Simulation summary

Calculations on CeAuZn (Pnma, no. 62) with r2SCAN meta-GGA yield an electric field gradient V$_{zz}$ at Au of 34.8 ×10²¹ V/m², an asymmetry parameter of the electric field gradient at Au of 0.01, a magnitude of e²qQ/h at the Au site of 460 MHz and a highest ν$_{NQR}$(Au) of 230 MHz.
Calculations on W$_2$NiIr (Pmmm, no. 47) with r2SCAN meta-GGA yield an electric field gradient V$_{zz}$ at Ir of -11.0 ×10²¹ V/m², an asymmetry parameter of the electric field gradient at Ir of 0.84, a magnitude of e²qQ/h at the Ir site of 216 MHz and a highest ν$_{NQR}$(Ir) of 120 MHz.
Calculations on SrCuIrO$_6$ (C2, no. 5) with r2SCAN meta-GGA yield an electric field gradient V$_{zz}$ at Ir of 23.5 ×10²¹ V/m², an asymmetry parameter of the electric field gradient at Ir of 0.33, a magnitude of e²qQ/h at the Ir site of 464 MHz and a highest ν$_{NQR}$(Ir) of 236 MHz.
Calculations on SrCaAu (I4mm, no. 107) with r2SCAN meta-GGA yield an electric field gradient V$_{zz}$ at Au of -1.05 ×10²¹ V/m², an asymmetry parameter of the electric field gradient at Au of 0.00, a magnitude of e²qQ/h at the Au site of 13.9 MHz and a highest ν$_{NQR}$(Au) of 6.96 MHz.
Calculations on TiTaRhAu (P4mm, no. 99) with r2SCAN meta-GGA yield an electric field gradient V$_{zz}$ at Au of -23.3 ×10²¹ V/m² and an asymmetry parameter of the electric field gradient at Au of 0.00.
Calculations on BaAuSe$_3$ (P2$_1$/m, no. 11) with r²SCAN+rVV10 yield an electric field gradient V$_{zz}$ at Au of -28.1 ×10²¹ V/m² and an asymmetry parameter of the electric field gradient at Au of 0.81.
With r2SCAN meta-GGA, we obtain for BaCa$_3$Zn$_2$ (C2/m, no. 12) an electric field gradient V$_{zz}$ at Ba of -5.90 ×10²¹ V/m², an asymmetry parameter of the electric field gradient at Ba of 0.51, a magnitude of e²qQ/h at the Ba site of 33.6 MHz and a highest ν$_{NQR}$(Ba) of 17.5 MHz.
Calculations on TaNiIr (C2/m, no. 12) with r2SCAN meta-GGA yield an electric field gradient V$_{zz}$ at Ir of 5.25 ×10²¹ V/m² and an asymmetry parameter of the electric field gradient at Ir of 0.64.
Calculations on Hg2PdBr8 (C2/m) with r²SCAN+rVV10 yield an electric field gradient V$_{zz}$ at Hg of 21.8 ×10²¹ V/m², an asymmetry parameter of the electric field gradient at Hg of 0.37, a magnitude of e²qQ/h at the Hg site of 204 MHz and a highest ν$_{NQR}$(Hg) of 104 MHz.
Calculations on V5Ru4Ir (P4/mmm) with r2SCAN meta-GGA yield an electric field gradient V$_{zz}$ at Ir of 5.58 ×10²¹ V/m², an asymmetry parameter of the electric field gradient at Ir of 0.00, a magnitude of e²qQ/h at the Ir site of 110 MHz and a highest ν$_{NQR}$(Ir) of 55.1 MHz.
Calculations on Sc$_2$IrGa$_5$ (I4/mmm, no. 139) with r2SCAN meta-GGA yield an electric field gradient V$_{zz}$ at Ir of 3.34 ×10²¹ V/m² and an asymmetry parameter of the electric field gradient at Ir of 0.00.
With r2SCAN meta-GGA, we obtain for Pt$_2$AuZn (P4/mmm, no. 123) an electric field gradient V$_{zz}$ at Pt of 7.02 ×10²¹ V/m², an asymmetry parameter of the electric field gradient at Pt of 0.00, an electric field gradient V$_{zz}$ at Au of -2.54 ×10²¹ V/m², an asymmetry parameter of the electric field gradient at Au of 0.00, a magnitude of e²qQ/h at the Au site of 33.6 MHz and a highest ν$_{NQR}$(Au) of 16.8 MHz.
Calculations on Ca$_2$Pd$_3$AuSb$_4$ (P-4m2, no. 115) with r2SCAN meta-GGA yield an electric field gradient V$_{zz}$ at Au of -3.73 ×10²¹ V/m² and an asymmetry parameter of the electric field gradient at Au of 0.00.
Calculations on Ca$_2$Pt$_6$B (Fm-3m, no. 225) with r2SCAN meta-GGA yield an electric field gradient V$_{zz}$ at Pt of -9.41 ×10²¹ V/m² and an asymmetry parameter of the electric field gradient at Pt of 0.00.
Calculations on MgZr$_2$Ir$_2$ (Immm, no. 71) with r2SCAN meta-GGA yield an electric field gradient V$_{zz}$ at Ir of 25.8 ×10²¹ V/m², an asymmetry parameter of the electric field gradient at Ir of 0.94, a magnitude of e²qQ/h at the Ir site of 509 MHz and a highest ν$_{NQR}$(Ir) of 290 MHz.
With r2SCAN meta-GGA, we obtain for CaRhIrP2 (C2/m) an electric field gradient V$_{zz}$ at Ir of 8.24 ×10²¹ V/m², an asymmetry parameter of the electric field gradient at Ir of 0.84, a magnitude of e²qQ/h at the Ir site of 163 MHz and a highest ν$_{NQR}$(Ir) of 90.4 MHz.
With r2SCAN meta-GGA, we obtain for ScZrAu$_2$Zn$_2$ (P-3m1, no. 164) an electric field gradient V$_{zz}$ at Au of 37.8 ×10²¹ V/m², an asymmetry parameter of the electric field gradient at Au of 0.00, a magnitude of e²qQ/h at the Au site of 499 MHz and a highest ν$_{NQR}$(Au) of 250 MHz.
With r2SCAN meta-GGA, we obtain for Nb7Ir6 (R-3m) an electric field gradient V$_{zz}$ at Ir of -17.7 ×10²¹ V/m², an asymmetry parameter of the electric field gradient at Ir of 0.53, a magnitude of e²qQ/h at the Ir site of 348 MHz and a highest ν$_{NQR}$(Ir) of 182 MHz.
Calculations on IrPtB (P2$_1$/m, no. 11) with r2SCAN meta-GGA yield an electric field gradient V$_{zz}$ at B of -0.39 ×10²¹ V/m², a magnitude of e²qQ/h at the B site of 0.381 MHz and a highest ν$_{NQR}$(B) of 0.191 MHz.
With r2SCAN meta-GGA, we obtain for La$_5$Ni (Cm, no. 8) an electric field gradient V$_{zz}$ at Ni of 4.65 ×10²¹ V/m², an asymmetry parameter of the electric field gradient at Ni of 0.26, a magnitude of e²qQ/h at the Ni site of 18.2 MHz and a highest ν$_{NQR}$(Ni) of 9.22 MHz.
With r2SCAN meta-GGA, we obtain for ThRuHg (Cmcm) an electric field gradient V$_{zz}$ at Hg of -27.4 ×10²¹ V/m², an asymmetry parameter of the electric field gradient at Hg of 0.09, a magnitude of e²qQ/h at the Hg site of 257 MHz and a highest ν$_{NQR}$(Hg) of 128 MHz.
Calculations on Zr$_4$AuSnC$_2$ (P-6m2, no. 187) with r2SCAN meta-GGA yield an electric field gradient V$_{zz}$ at Au of -30.8 ×10²¹ V/m², an asymmetry parameter of the electric field gradient at Au of 0.00, a magnitude of e²qQ/h at the Au site of 407 MHz and a highest ν$_{NQR}$(Au) of 203 MHz.
Calculations on CsYHgSe$_3$ (Cmcm, no. 63) with r²SCAN+rVV10 yield an electric field gradient V$_{zz}$ at Hg of -18.7 ×10²¹ V/m², an asymmetry parameter of the electric field gradient at Hg of 0.30, a magnitude of e²qQ/h at the Hg site of 175 MHz and a highest ν$_{NQR}$(Hg) of 88.9 MHz.
With r2SCAN meta-GGA, we obtain for NiRu$_4$Ir (Amm2, no. 38) an electric field gradient V$_{zz}$ at Ir of 1.43 ×10²¹ V/m² and an asymmetry parameter of the electric field gradient at Ir of 0.09.